First-principles data

compound & symmetry & case & theory & remark & result \\
\hline
the reaction SiHBr3* → SiBr3* + H* on Mo/Si-terminated tetragonal MoSi2(110) & - & - & harmonic transition-state theory on optB88-vdW//rev-vdW-DF2 & the same calculation in rev-vdW-DF2 missed its lab check on barriers; it probably has a faster way to split; the saddle is mainly another motion than the bond's breaking & log10 of the forward rate constant in s⁻¹ (200 °C) 8.9; log10 of the forward rate constant in s⁻¹ (300 °C) 9.5; log10 of the forward rate constant in s⁻¹ (400 °C) 9.9; log10 of the backward rate constant in s⁻¹ (300 °C, per site at unit coverages) 8.7; log10 of the reaction probability per collision from the gas (300 °C) 0.0 \\
H adatom on Co-precovered, Si-terminated CoSi$_2$(111) (5.4 Co/nm²) & - & 1.12 nm² surface supercell & rev-vdW-DF2 & - & net Bader charge on the adsorbate -0.36 e; work function change on adsorption -0.04 eV; highest harmonic wavenumber of the adsorbate 1601 cm-1 \\
HfSiO4 & I41/amd & P on Si's site next to Ti on Hf's site, charge 0, spin 1/2, about C2v symmetry, nucleus: O with 1 Si at 1.63 Å, 1 Ti at 2.10 Å and 1 Hf at 2.25 Å, 2.1 Å from the atom with the most spin, mean of 2 alike & HSE06 hybrid DFT & - & isotropic ¹⁷O hyperfine coupling a 4.86 MHz; axial ¹⁷O hyperfine coupling b (A∥ = a + 2b) -0.18 MHz; quadrupole coupling eQVzz/h of ¹⁷O -3.22 MHz; field-gradient asymmetry η 0.88; net spin on the atom (in its Voronoi cell) -0.002 electrons; net s spin on the atom (in its PAW sphere) -0.001 electrons \\
hafnium monocarbide & Fm-3m & (111) face, one face of a slab cut with steps, 16.1 Å thick, lateral cell 6.56 by 6.56 Å, included angle 60°, C lying 0.40 Å under that face's outermost atom & r2SCAN meta-GGA & r2SCAN probably overstates the clean faces' magnetism; may depend on the slab's thickness & Bader charge -0.66 e; shortest C-C distance 1.332 Å; atomic magnetic moment 0.01 μB \\